DFT results

Calculations on the strontium calcium lead oxide SrCa2PbO (P4/mmm) with HSE06 (remark: doubtful: it includes the strain energy of another functional's geometry) yield an energy of mixing from Sr3PbO and Ca3PbO in the Pm-3m structure of 23.89 meV/atom.